According to DFT (r2SCAN), Ni8In2Sb [C2/m] has a Ni–Ni nearest-neighbor distance of 2.43 Å, a NN Ni–Sb separation of 2.52 Å and a NN Ni–In separation of 2.55 Å.